At the r²SCAN+rVV10//rev-vdW-DF2 level, the reaction Ir(cyclo[C(CH2)CHCHCHCH])* → Ir* + cyclo[C(CH2)CHCHCHCH]* on Ir(100) (remark: this method puts whole depositions too far uphill; an adsorbate's ring lies on the surface, and has nearly left its metal) shows a reaction energy at infinite separation of the adsorbed species of 0.04 eV. At the RPBE//rev-vdW-DF2 level, the surface reaction HCO* → CO* + H* over θ-CuAl2(101) (Al/Cu termination) (remark: not checked against measurements; the surface itself rearranges) shows a reaction energy at infinite separation of the adsorbed species of 0.14 eV. At the RPBE//rev-vdW-DF2 level, the bond-breaking step O3* → O2* + O* on oxygen-precovered rhodium (111), 9.9 O nm⁻² (1.01 nm² of surface per periodic cell) (remark: not checked against measurements; the layer rearranges into a higher form than its reference, and a lower one may exist; it may split as it lands; the search may have missed a lower arrangement of the layer) shows a reaction energy at infinite separation of the adsorbed species of -1.25 eV. According to optB88-vdW//rev-vdW-DF2, the reaction COOH* → CO* + OH* on Al-terminated D023-ZrAl3(110) (remark: not checked against measurements) has a reaction energy at infinite separation of the adsorbed species of -0.83 eV.